First-principles data

formula & system & method & remark & result \\
\hline
pristine Cu(111) & ordered monolayer of the phosphonic acid C6H7O3P (R-PO(OH)2 → RPO3* + H2, R = phenyl), grafting density 4.55 molecules/nm², 2 per simulation cell & rev-vdW-DF2 & this kind of calculation missed its lab check; such changes were mostly too negative & change in work function after coating (Δφ) -1.28 eV \\
pristine W(110) & ordered monolayer of the alcohol C8H18O (R-OH → RO* + ½ H2, R = octyl), grafting density 3.54 molecules/nm², 1 per simulation cell & optB88-vdW on rev-vdW-DF2 geometries & this kind of calculation missed its lab check; such changes were mostly too negative; noisy by about 0.05 eV & change in work function after coating (Δφ) -1.89 eV \\
bare anatase TiO2(101) & ordered monolayer of the thiol C4H10S (R-SH → RS* + H*, R = butyl, H* on a surface anion), 5.17 molecules per nm², 2 per cell & rev-vdW-DF2 & this kind of calculation missed its lab check; such changes were mostly too negative; protons moved, so the layer isn't quite the equation's product & work function change upon coating (vacuum level shift, no band bending) -1.38 eV \\
bare m-WO₃(001) surface & ordered monolayer of the carboxylic acid C12H24O3 (R-COOH → RCOO* + H*, R = 11-hydroxyundecyl, H* on a surface anion), grafting density 1.84 molecules/nm², 1 per simulation cell & r2SCAN+rVV10 on rev-vdW-DF2 geometries & this kind of calculation missed its lab check; such changes were mostly too negative; protons moved, so the layer isn't quite the equation's product & work function change upon coating (vacuum level shift, no band bending) -1.28 eV \\